Computed values

Zr(NMe2)4 adsorbed on bare In0.5Ga0.5As(110), adsorbed as the whole molecule, 0.51 per square nanometre | r2SCAN+rVV10 (remark: the alloy is an ordered stand-in) | d_min(Zr_ads-As_surf) 2.88 Å | d_min(N_ads-In_surf) 2.33 Å | d_min(N_ads-Ga_surf) 2.06 Å | largest change in Zr-N bond length on adsorption 0.181 Å | largest change in C-N bond length on adsorption 0.025 Å